Simulation summary

mBEEF run on U2RhC2 [I4/mmm], (001) surface, 12.3 Å film (remark: doubtful) finished: work function = 3.21 eV
r²SCAN run on orthorhombic FeAgF4 [Cmcm, No. 63], Ru_Fe, 1 in 6 (remark: not the ground state) finished: lattice constant a = 3.905 Å, lattice constant b = 11.28 Å, lattice constant c = 7.518 Å, mean distance from the doped site to its 6 nearest neighbours = 1.971 Å, change in volume per atom = 0.695 %